Simulation summary

Formula & Symmetry & Method & ΔH$_f$ [eV atom⁻¹] \\
\hline
Ca$_3$Ga$_2$P$_4$ & C2/c, monoclinic & r2SCAN+rVV10 & -1.1 \\
tetragonal TbPd5Sn & P4/mmm & DFT-r2SCAN & -0.7 \\